Simulation summary

At the DFT-PBEsol level, LuRh3B2 (P6/mmm) shows an electronic density of states near the Fermi level (within about 0.2 eV) of 0.377 states/eV per atom. According to GFN1-xTB (tight binding), WMo3S8 (Imm2) (+2% biaxial strain in the (010) plane, other dimensions held) has a reciprocal of the direction-averaged inverse hole effective mass of 1.217 mₑ.